Simulation summary

## TlCr2F7 in #12
HSE06 results
computed Eg (direct): 3.97 eV

## BiSF in R3m
HSE06+D3 results
computed Eg (direct): 3.37 eV
computed E_gap with SO coupling: 1.49 eV
theoretical density: 6.92 g/cc
E_compound − E_competing phases: 84 meV atom⁻¹

## TiO2 in I4/mmm
HSE06 results
computed Eg (direct): 4.68 eV
theoretical density: 2.56 g/cc
E_compound − E_competing phases: 32 meV atom⁻¹
lab value: TiO2 (anatase, I41/amd): smallest direct gap = 3.5 eV; TiO2 (rutile, P42/mnm): density = 4.23 g/cm³

## BaC4O4 in I4/mcm
PBE0 results
computed Eg (direct): 5.05 eV
theoretical density: 3.26 g/cc
E_compound − E_competing phases: 320 meV atom⁻¹